Calculated properties

At the DFT-LDA level, cubic GaSb (at p = 2 GPa) shows an enthalpy relative to the R-3m phase of -307.2 meV atom⁻¹.